We ran MACE-MPA-0 (machine-learned potential) on MnFe [Pm-3m] (+3% uniaxial strain along [111]) and found that its E_strained − E_unstrained is 8.861 meV per atom and its applied uniaxial stress (σ > 0 for tension) is 8.203 GPa. We ran LDA on orthorhombic tungsten difluoride dioxide [No. 26] ((100) in-plane biaxial strain of +1%) and found that its hole effective mass (harmonic mean over directions) is 1.643 m₀, its E_strained − E_unstrained is 2.622 meV per atom and its average in-plane stress (tensile positive) is 2.198 GPa. When monoclinic bismuth(III) selenide [No. 15] is calculated with LDA (remark: doubtful: it includes the strain energy of another functional's geometry), the relative energy vs. the R3̄m polymorph is 92.23 meV per atom. When tetragonal Ti₂SrBaSe₆ [No. 123] (pressure: 8 GPa) is calculated with GGA-PBE, the atomic volume is 23 Å3/atom.